DFT results

Compound  Symmetry  Functional  Remark  Highest Γ-point phonon frequency [cm-1]
SrP<sub>3</sub>  C2/m  r2SCAN  without LO-TO splitting  459
KAu<sub>2</sub>O<sub>4</sub>  I4<sub>1</sub>/a  r2SCAN  without LO-TO splitting  673
lanthanum gallium oxide  I4/mcm  r2SCAN  has imaginary modes; without LO-TO splitting  731
sulphotsumoite (Bi<sub>3</sub>Te<sub>2</sub>S)  -  r²SCAN+rVV10  without LO-TO splitting  213
Ag<sub>5</sub>BiF<sub>8</sub>  I-4m2  r2SCAN  has imaginary modes; without LO-TO splitting  404
YAuTe<sub>2</sub>  R3m  r²SCAN+rVV10  without LO-TO splitting  168
potassium metazirconate  Pnma  r2SCAN  without LO-TO splitting  738
Ba3Sc2O5Te  P4/mmm  r2SCAN  without LO-TO splitting  725